Simulation summary

- Al2Be7C2N4 (R-3c, #167): r2SCAN heat of formation -0.86 eV atom⁻¹
- Zr6C5N (C2/m, #12): r2SCAN heat of formation -1.20 eV atom⁻¹
- SnCd15Ge16N32 (P1, #1), spin polarisation off: r2SCANh heat of formation -0.08 eV atom⁻¹
- NaAg2Mg2Ga3S8 (P2): HSE06 heat of formation -0.95 eV atom⁻¹
- monoclinic WMgO4: r2SCAN+U heat of formation -2.60 eV atom⁻¹ [lab value: formation enthalpy -1516 kJ/mol (298 K)]
- K12Pd3PtH4S8O24Cl8 (P1, #1): r2SCAN heat of formation -1.61 eV atom⁻¹
- Pd8AgCs15I16Cl32 (Imm2, #44): HSEsol heat of formation -1.18 eV atom⁻¹
- Ni3V2O8 (P21/c): HSE06 heat of formation -1.99 eV atom⁻¹